Computed values

(100)-oriented Si slab with a 2×1 reconstruction and every dimer atom singly terminated by H, one impact of a neutral 25 eV He atom, incident along the normal, aimed at a point 0.1 Å from the highest Si atom, on a line that passes 0.58 Å from H 1.4 Å above the top and 0.10 Å from Si at the top, slab at 0 K, at the moment of the greatest force on the projectile; r2SCAN (remark: not checked against measurements; one trajectory, not a mean); potential energy U, with U = 0 for the slab at rest and the projectile infinitely far away: 12.51 eV